Computed values

Within DFT-HSE06, monoclinic SrGa4O7 in C2/c, No. 15 is found to have a calculated least direct gap of 4.35 eV, a density of 4.63 g/cm³ and an energy above competing phases of -17 meV/atom.
Within DFT-r2SCAN, Y2SbTe in R-3m is found to have a bulk modulus of 63 GPa.
monoclinic CaCu2SiTe3S in Cm, No. 8 was studied in r2SCAN+rVV10, where its net magnetic moment equals 0.00 μB/atom.
Within DFT-r2SCAN, HgPd4Te3 in Imm2 is found to have a shear modulus of 23 GPa and a Young's modulus of 65 GPa.
half-Heusler ScPtBi was studied in DFT-r2SCAN, where its shear modulus equals 48 GPa and its Young's modulus equals 126 GPa.
hexagonal Hf2Ta2Al3(11-21) in P6/mmm, No. 191 was studied in DFT-r2SCAN, where its surface energy equals 2.24 J/m2.
The (001) surface of KTa3O8 in P21/c was studied in DFT-r2SCAN, where its surface energy equals 0.54 J/m2.
hexagonal Si3As2O9 in P63/m, No. 176 was studied in HSE06+D3, where its calculated band gap equals 6.53 eV.
Within DFT-HSE06, rhombohedral Bi2MgTiO6 (bismuth magnesium titanate) in R3, No. 146 (temperature: 300) is found to have a lattice thermal conductivity in its best direction at 300 K by the Boltzmann equation in HSE06 of 2.38 W/(m K), a mean lattice thermal conductivity with one isotope of each element at 300 K by the Boltzmann equation in HSE06 of 2.33 W/(m K), a share of the heat-carrying phonons' scattering that is by four-phonon collisions at 300 K by the Boltzmann equation in HSE06 of 20.3 %, a free path beyond which half of the heat is carried at 300 K by the Boltzmann equation in HSE06 of 25.9 nm, a lattice thermal conductivity along a at 300 K by the Boltzmann equation in HSE06 of 2.38 W/(m K) and a lattice thermal conductivity along b at 300 K by the Boltzmann equation in HSE06 of 2.38 W/(m K).
Cu2MgSiTe4 in I-42m was studied in Boltzmann equation in r2SCAN+rVV10, where its share of the lattice thermal conductivity that is tunnelling between modes at 300 K by the Boltzmann equation in r2SCAN equals 1.12 %, its ratio of the best direction's lattice thermal conductivity to the worst's at 300 K by the Boltzmann equation in r2SCAN equals 1.26, its lattice thermal conductivity in its worst direction at 300 K by the Boltzmann equation in r2SCAN equals 5.19 W/(m K), its mean width of the phonons, as a share of their frequency, at 300 K by the Boltzmann equation in r2SCAN equals 1.28 % and its mean lattice thermal conductivity at 300 K by the Boltzmann equation in r2SCAN equals 6.07 W/(m K).
Within Boltzmann transport at a constant relaxation time (r2SCAN's bands fitted to HSE06's, with spin-orbit coupling), trigonal CdSe (cadmium(II) selenide) in P3221, No. 154 is found to have a ratio of the best axis's peak power factor with electrons at 600 K to the worst axis's at that doping of 1.0, a ratio of the best axis's peak power factor with holes at 600 K to the worst axis's at that doping of 1.7 and a complexity factor with 10²¹ holes per cm³ at 600 K of 4.1.
Within DFT-r2SCAN, orthorhombic yttrium nickelate perovskite(001) is found to have a surface energy of 1.56 J/m2.